Calculations on the CaMg2F6 (103) surface (P4_2/mnm) with DFT-r2SCAN yield a specific surface energy of 0.71 J/m2.

With r2SCAN+rVV10, we obtain for the (20-3) surface of Tb2OCl3 (C2/m) a specific surface energy of 0.34 J/m2.

With r2SCAN+rVV10, we obtain for the Sc5AsTe5 (20-1) surface (C2/m) a specific surface energy of 0.62 J/m2.

With DFT-PBEsol, we obtain for the BaZn2Sb2 (011) surface (Pnma) a specific surface energy of 0.55 J/m2.

Calculations on the Ba3Y2O6 (101) surface (I4/mmm) with DFT-r2SCAN yield a specific surface energy of 0.66 J/m2.

With DFT-r2SCAN, we obtain for the (100) surface of LaMg4Ag2 (P42/mnm) a specific surface energy of 0.94 J/m2.

With DFT-r2SCAN, we obtain for the GaTiTaO6 (013) surface (Pna2_1) a specific surface energy of 1.34 J/m2.

With DFT-r2SCAN, we obtain for the BaCd2O3 (100) surface (Imm2) a specific surface energy of 0.71 J/m2.

Calculations on the Sr3As4 (101) surface (Fdd2) with DFT-r2SCAN yield a specific surface energy of 0.57 J/m2.

Calculations on the Ta2V3Ge (20-21) surface (P6_3/mmc) with DFT-r2SCAN yield a specific surface energy of 2.59 J/m2.

Calculations on the pyrochlore thallium iridate (111) surface with DFT-r2SCAN yield a specific surface energy of 1.22 J/m2.

With DFT-r2SCAN, we obtain for the Sr2ZnAl7 (112) surface (P4mm) a specific surface energy of 0.89 J/m2.

With r2SCAN+rVV10, we obtain for the OsSbTe (001) surface (P2_1/c) a specific surface energy of 1.38 J/m2.

With r2SCAN+rVV10, we obtain for the (110) surface of In4SbP3 (P-43m) a specific surface energy of 0.70 J/m2.

Calculations on the PdB2O4 (110) surface (I-42d) with DFT-r2SCAN (remark: may be polar) yield a specific surface energy of 1.29 J/m2.

With DFT-r2SCAN, we obtain for the Sr2Sc2O5 (001) surface (Cmce) a specific surface energy of 0.80 J/m2.